Simulation summary

| formula | case | method | remark | core-level Zn 2p binding-energy shift (relative to its element's mean in the defect-free film) [eV] |
|---|---|---|---|---|
| amorphous Ga-Zn oxide (Ga:Zn = 1:5) | Zn atom (with a share of the trapped electrons; neighbours O at 1.92 and 1.95 Å; nearest metal Zn at 2.48 Å; 1.55 Å from the defect) at an O vacancy (charge 0; the missing O was bonded to 4 Zn; nearest metals Zn at 1.5 Å, Zn at 1.5 Å, Zn at 1.9 Å, Zn at 2.4 Å and Zn at 3.4 Å) | r2SCAN ΔSCF | not checked against measurements; a learned potential made the glass | 0.62 |
| amorphous Ga-Zn mixed oxide with a molar Ga-to-Zn ratio of 2:1 | Zn atom (neighbours O at 1.92, 2.12, 2.23 and 2.32 Å; H at 1.66 Å; nearest metal Ga at 2.90 Å; 1.66 Å from the defect) at interstitial H (charge -1; as H on metal; nearest metals Zn at 1.7 Å, Ga at 1.7 Å, Ga at 3.2 Å, Ga at 3.3 Å and Ga at 3.4 Å) | HSE06 ΔSCF on r2SCAN geometries | not checked against measurements; a learned potential made the glass; usually not the lowest form at this charge; includes a lasting rearrangement of the glass; without the cell's charged background, about 0.2 eV higher per unit of positive charge | 0.44 |
| amorphous In-Zn oxide (In:Zn = 1:5) | Zn atom (neighbours O at 1.91, 1.94 and 2.03 Å; H at 1.65 Å; nearest metal Zn at 2.86 Å; 1.65 Å from the defect) at interstitial H (charge -1; as H on metal; nearest metals Zn at 1.7 Å, Zn at 1.7 Å, Zn at 2.1 Å, Zn at 2.6 Å and In at 3.1 Å) | r2SCAN ΔSCF | not checked against measurements; a learned potential made the glass; usually not the lowest form at this charge; without the cell's charged background, about 0.2 eV higher per unit of positive charge | -0.09 |
| amorphous Ga-Zn oxide (Ga:Zn = 1:1) | Zn atom (neighbours O at 1.84, 1.90 and 1.97 Å; nearest metal Ga at 3.05 Å), defect-free, quenched sample 3 | r2SCAN ΔSCF | not checked against measurements; a learned potential made the glass | 0.63 |